crystal  symmetry  system  functional  remark  result
Zr4NbC4  I4/m  -  r²SCAN  -  lattice constant a 7.333 Å; lattice constant c 4.722 Å
cesium lanthanum manganese chloride CsLaMnCl$_{6}$  P312  -  r²SCAN  -  largest spin moment on one atom 4.583 μB
CGaTi$_{2}$ MAX phase  -  silver-on-titanium substitution, 1 in 16  PBEsol  -  substitution energy 4.03 eV
O$_{3}$SeSr  Pnma  antimony-on-selenium substitution, 25% Sb  LDA  doubtful  net spin moment of the cell 0.187 μB; largest spin moment on one atom 0.036 μB
Ag-Zn-In compound Ag$_{4}$ZnIn$_{2}$  C2/m  -  MACE-MPA-0 (machine-learned potential)  -  formation energy 0.01 eV/atom
hexagonal NTa$_{2}$  P-31m  (10-11) face, 6.7 Å film  PBEsol  -  density of states within about 0.2 eV of the Fermi level 0.715 states/eV per atom
BBiS$_{4}$Sr  C2/m  (001) face, 14.6 Å film  r²SCAN  -  electron affinity 3.80 eV
strontium platinum phosphide SrPt$_{3}$P  C2/m  neutral vacant strontium site, 30-atom cell  r²SCAN  -  mean outward shift of the defect site's first shell of neighbours -0.074 Å; largest shift of a host atom 0.347 Å
Ru-Co compound RuCo$_{6}$  R-3  -  PBEsol  -  bulk modulus 221 GPa
calcium zinc germanide CaZn$_{3}$Ge$_{2}$  C2/m  (100) face, 7.2 Å film  HSE06  -  calculated band gap 0.00 eV
indium gallium phosphide InGa$_{2}$P$_{3}$  C2/m  (100) face, 11.9 Å film  r²SCAN  -  electron affinity 4.10 eV
LaPd4Zn  Cmmm  neutral La interstitial, 36-atom cell  PBEsol  -  density of states within about 0.4 eV of the Fermi level 0.393 states/eV per atom
cobalt platinum oxide CoPtO$_{4}$  I4$_{1}$md  copper-on-cobalt substitution, 1 in 4  mBEEF  doubtful: it includes the strain energy of another functional's geometry  substitution energy 2.81 eV
AsPd$_{2}$Ru$_{2}$Sb  P-4m2  -  r²SCAN+SOC  -  density of states within about 0.4 eV of the Fermi level 0.549 states/eV per atom; energy of mixing from RuPdSb and RuPdAs in the F-43m structure 9.195 meV/atom
HI$_{2}$La  -  neutral vacant hydrogen site in a sheet, 64-atom cell  r²SCAN+D3(BJ)-ATM  -  ionization energy 4.40 eV
Au-Cu-Ag compound Au$_{9}$Cu$_{8}$Ag  C2/m  close pair  PBEsol  -  density of states within about 0.4 eV of the Fermi level 0.311 states/eV per atom; interaction energy of the pair (negative for attraction) 0.102 eV